First-principles data

Crystal	Space group	Case	Theory	Result
MnHf7Zr8O32	Fmm2	-	HSE06 hybrid DFT	calculated band gap 3.56 eV
VS₂Cl₂ (101̄) surface	P1̄	-	r2SCAN+D4	surface energy per unit area 0.21 J m⁻²
TaMo₂O₆	P4₂/mnm	-	r2SCAN meta-GGA	ΔE_f -2.38 eV/atom
Cu₃TaTeSe₃	R3m	-	HSE06+D3	magnetization M 0.00 μ_B/atom
dicalcium ferrite	Ima2	-	HSE06 hybrid DFT	calculated band gap 3.27 eV
ScSb15O24	Pm	-	r2SCAN meta-GGA	interband spacing to the next-higher band at the electron band edge 0.40 eV; minimum energy spacing between the highest and second-highest valence bands near the band edge 0.02 eV; m_h* along the lightest direction 2.64 m_e; hole effective mass in the heaviest direction 32.62 m_e; absolute VBM offset between spin channels 0.00 eV; VB1–VB2 splitting at the VBM 0.18 eV
HgInPTe	R3m	-	r2SCAN+rVV10	crystal density 6.65 g/cm³; E_hull (compound itself excluded from the hull) 51 meV atom⁻¹; E_coh 2.57 eV/atom
Fe₄Ir₃	C2/m	-	r2SCAN meta-GGA	average formation energy E_f for a vacancy set 1.43 eV
Hf2ZrAs	Cmcm	(100) surface	r2SCAN meta-GGA	WF 3.41 eV
B2 YZn	Pm3̄m	-	r2SCAN meta-GGA	shear modulus of elasticity 38 GPa; Young modulus 96 GPa
Hf₂TiN₃	I4/mmm	As interstitial defect	r2SCAN meta-GGA	binding energy of a single interstitial As atom -7.08 eV; relaxation volume Ω_rel of an interstitial arsenic atom 23.3 Å^3; net spin moment change of the simulation cell after inserting one arsenic atom 0.00 μB
Li₃LaPt₂	C2/m	-	r2SCAN meta-GGA	ΔE_f -0.71 eV/atom